Formula & Symmetry & Method & Result & experiment \\
\hline
Be4Ti5B8O26 & I-4, #82 & r²SCAN+U & crystal density 3.65 g cm⁻³; energy relative to the most stable decomposition products 66 meV per atom & - \\
NaTi2SbO6 & R3, #146 & r²SCAN & crystal density 4.72 g cm⁻³; energy relative to the most stable decomposition products 47 meV per atom; cohesion energy 5.61 eV per atom & - \\
InPSe2S2 & P1 & r²SCAN+rVV10 & crystal density 3.93 g cm⁻³; energy relative to the most stable decomposition products 26 meV per atom; cohesion energy 3.37 eV per atom & - \\
KHg2F6 & R32, #155 & GGA-PBEsol & crystal density 5.60 g cm⁻³; energy relative to the most stable decomposition products 33 meV per atom; DOS at the Fermi level 0.26 per eV per atom & - \\
Li2PdH4 & I4/mmm, #139 & r²SCAN & crystal density 3.14 g cm⁻³; energy relative to the most stable decomposition products 13 meV per atom; cohesion energy 2.71 eV per atom & - \\
Sr4Zr3O10 & Pbca, #61 & r²SCAN & crystal density 5.27 g cm⁻³; energy relative to the most stable decomposition products 5 meV per atom; cohesion energy 6.61 eV per atom & - \\
Tl2VO3 & Pnma & r²SCAN+U & crystal density 7.40 g cm⁻³; energy relative to the most stable decomposition products 35 meV per atom & - \\
V2MnFe6Al3 & Immm, #71 & r²SCAN & crystal density 7.04 g cm⁻³; energy relative to the most stable decomposition products 80 meV per atom; cohesion energy 4.45 eV per atom & - \\
Al5Se8 & P-4, #81 & r²SCAN+rVV10 & crystal density 3.96 g cm⁻³; energy relative to the most stable decomposition products 92 meV per atom; cohesion energy 3.97 eV per atom; DOS at the Fermi level 0.42 per eV per atom & - \\
ordered In0.5Ga0.5Pb & P2/c, #13 & r²SCAN & crystal density 9.15 g cm⁻³; cohesion energy 2.68 eV per atom; DOS at the Fermi level 0.446 per eV per atom & - \\
Na4NiO3 & C2/m, #12 & r²SCAN+U & crystal density 2.94 g cm⁻³; energy relative to the most stable decomposition products 99 meV per atom & - \\
Be3Zr2O7 & P-421m, #113 & r²SCAN & crystal density 4.84 g cm⁻³ & - \\
YB2C2 & Pbam, #55 & GGA-PBEsol & crystal density 4.34 g cm⁻³; energy relative to the most stable decomposition products 28 meV per atom; DOS at the Fermi level 0.19 per eV per atom & - \\
MgCdSi2As4 & I-4 & r²SCAN & crystal density 4.32 g cm⁻³; energy relative to the most stable decomposition products -2 meV per atom; cohesion energy 3.26 eV per atom & - \\
Be2Si5N8 & P-42m & r²SCAN & crystal density 3.30 g cm⁻³; energy relative to the most stable decomposition products 109 meV per atom; cohesion energy 5.85 eV per atom & - \\
NaSb & P21/c, #14 & r²SCAN+rVV10 & crystal density 4.14 g cm⁻³; cohesion energy 2.40 eV per atom & density 4.03 g/cm³ (monoclinic, calculated density) \\